* diamond cubic elemental silicon in Fd-3m, cubic, Cu_Si, charge -2, spin 1/2, about Cs symmetry, nucleus: Si with 4 Si at 2.34 to 2.36 Å, 5.81 Å from the atom with the most spin: PBEsol on HSE06 geometries (remark: the isotropic part lacks core polarization) ²⁹Si isotropic hf coupling (Axx + Ayy + Azz)/3 -9.83 MHz, anisotropic ²⁹Si hyperfine constant b (A∥ = a + 2b) -2.17 MHz